Simulation summary

NbV2C3 (Immm) by WC (remark: doubtful: it includes the strain energy of another functional's geometry) → ΔH_mix relative to NbC (Fm-3m) and VC (Fm-3m) 58.77 meV/atom